Compound	Symmetry	Case	Method	Energy of formation [eV]
La1 N6 Re1 Sr1 W1	R3	neutral vacancy on the nitrogen sublattice, N-rich conditions	r2SCAN meta-GGA	0.35